Simulation summary

BaMn2Sb2 in Fmmm | PBEsol+DMFT | largest lasting magnetic moment of any d shell in the paramagnetic regime: 3.595 Bohr magnetons | largest instantaneous d-shell magnetic moment: 3.718 Bohr magnetons
CdRuPdIn in F-43m | PBEsol+DMFT | largest lasting magnetic moment of any d shell in the paramagnetic regime: 0.191 Bohr magnetons | largest instantaneous d-shell magnetic moment: 1.449 Bohr magnetons | quasiparticle mass enhancement: 1.301
VN₂S₆ in R3, under biaxial strain of +2.25% in the (0001) plane | PBEsol+DMFT | largest lasting magnetic moment of any d shell in the paramagnetic regime: 0.108 Bohr magnetons | largest instantaneous d-shell magnetic moment: 1.782 Bohr magnetons | quasiparticle mass enhancement: 1.062
L12 Pt₃Ni in Pm-3m, shear strain of +4.5% between the [110] and [001] directions | PBEsol+DMFT | largest lasting magnetic moment of any d shell in the paramagnetic regime: 0.483 Bohr magnetons | largest instantaneous d-shell magnetic moment: 1.077 Bohr magnetons | quasiparticle mass enhancement: 1.728
Ca₂NiPt₃ in R-3m | PBEsol+DMFT | largest lasting magnetic moment of any d shell in the paramagnetic regime: 0.167 Bohr magnetons | largest instantaneous d-shell magnetic moment: 1.004 Bohr magnetons | quasiparticle mass enhancement: 1.273
Rb₂NiBr₅ in I4mm | PBEsol+DMFT | largest lasting magnetic moment of any d shell in the paramagnetic regime: 1.043 Bohr magnetons | largest instantaneous d-shell magnetic moment: 1.404 Bohr magnetons
NbS₂ (niobium disulphide) in R-3m | PBEsol+DMFT | largest lasting magnetic moment of any d shell in the paramagnetic regime: 0.154 Bohr magnetons | largest instantaneous d-shell magnetic moment: 1.676 Bohr magnetons | quasiparticle mass enhancement: 1.117
Sc₂TiPtN in P4/mmm | PBEsol+DMFT | largest lasting magnetic moment of any d shell in the paramagnetic regime: 0.261 Bohr magnetons | largest instantaneous d-shell magnetic moment: 1.546 Bohr magnetons | quasiparticle mass enhancement: 1.151